We ran r²SCAN+rVV10 on the reaction O-Zr(NMe2)2(OH)* + H2O → O-Zr(NMe2)(OH)2* + HNMe2 (co-reactant's ligand exchange; following O-H* + Zr(NMe2)4 → O-Zr(NMe2)3* + HNMe2 and then O-Zr(NMe2)3* + H2O → O-Zr(NMe2)2(OH)* + HNMe2; the grafted Zr is bonded to one O and one OH of the surface) on hydroxylated α-cristobalite SiO2(101) (single silanols, 4.9 OH/nm²) (1.63 nm² supercell) (remark: not checked against measurements) and found that its pre-reaction adsorption energy (negative = energetically favorable) is -0.85 eV, its reaction energy from separated reactants to separated products is -0.37 eV, its E_rxn at the preferred site among those considered (non-interacting reactants to non-interacting products) is -0.67 eV, its pre-desorption reaction energy E_rxn (vs. separated reactants) is -1.33 eV and its E_des of the gas-phase product is 0.96 eV.